With r²SCAN+rVV10 with HSE06 band edges, we obtain for the cubic yttrium platinum antimonide (110)/trigonal silica(01-11) heterointerface a valence band offset E<sub>v</sub>(YPtSb) − E<sub>v</sub>(SiO<sub>2</sub>) of 4.96 eV and a conduction band offset E<sub>c</sub>(YPtSb) − E<sub>c</sub>(SiO<sub>2</sub>) of -2.26 eV.
With r²SCAN+rVV10, we obtain for hexagonal molybdenum phosphide (10-10)/orthorhombic aluminum tantalate (010) (remark: this method failed a lab check: work of separation) an ideal work of separation (W<sub>sep</sub>) of 0.711 J/m^2.
Calculations on the NaTa<sub>x</sub>Nb<sub>1−x</sub>O<sub>3</sub> (x = 0.25)/strontium titanate interface grown on NaTa<sub>0.25</sub>Nb<sub>0.75</sub>O<sub>3</sub>(001) with a dielectric-dependent hybrid+SOC yield a valence band offset E<sub>v</sub>(NaTa<sub>0.25</sub>Nb<sub>0.75</sub>O<sub>3</sub>) − E<sub>v</sub>(SrTiO<sub>3</sub>) of -0.490 eV, a calculated bandgap of NaTa<sub>0.25</sub>Nb<sub>0.75</sub>O<sub>3</sub> of 3.69 eV and a calculated bandgap of SrTiO<sub>3</sub> of 3.48 eV.
Calculations on monolayer GeSe on Pd(100) with r²SCAN+rVV10 with HSE06 band edges (remark: the sheet didn't stay whole; this method failed a lab check: a barrier's change between two contacts, against spectra) yield a φ<sub>Bn</sub> of 0.819 eV and a φ<sub>Bp</sub> of 1.05 eV.
Calculations on cubic palladium(111)/cubic Pd<sub>3</sub>Sn(111) with r²SCAN+rVV10 yield an ideal work of separation (W<sub>sep</sub>) of 3.55 J/m^2, a minimum interfacial distance of 2.74 Å and a ΔΦ (Pd relative to Pd<sub>3</sub>Sn) of 0.528 eV.
With r²SCAN+rVV10, we obtain for cubic gallium phosphide (111)B/trigonal magnesium bromide (0001) an ideal work of separation (W<sub>sep</sub>) of 0.227 J/m^2, a minimum interfacial distance of 2.74 Å and an interfacial dipole shift of 0.913 eV.
With r²SCAN+rVV10, we obtain for P4/nmm TaMoN(001) on P63/mmc Ru(10-10), fit 2 an ideal work of separation (W<sub>sep</sub>) of 2.87 J/m^2, a minimum interfacial distance of 2.11 Å and a ΔΦ (TaMoN relative to Ru) of -2.06 eV.
With r²SCAN+rVV10, we obtain for tungsten(110) [Im-3m]/orthorhombic Bi<sub>2</sub>MoO<sub>6</sub>(100) (remark: this method failed a lab check: work of separation) an ideal work of separation (W<sub>sep</sub>) of 2.87 J/m^2.